{"formula": "Hf6NiSb2", "sg": "P-62m", "case": "+0.5% biaxial strain in the (0001) plane", "xc": "PBE", "N(E) within ~0.2 eV of EF [states/eV per atom]": 0.548}
{"formula": "rhombohedral C2TaZr", "sg": "R-3m, #166", "xc": "PBEsol", "N(E) within ~0.2 eV of EF [states/eV per atom]": 0.248}
{"formula": "orthorhombic MoSi4TaTi2", "sg": "Pmm2, #25", "xc": "LDA", "N(E) within ~0.2 eV of EF [states/eV per atom]": 0.433}
{"formula": "cubic NbNiSi", "sg": "F-43m, #216", "xc": "PBE", "N(E) within ~0.2 eV of EF [states/eV per atom]": 0.959, "average vF [10⁵ m/s]": 3.074}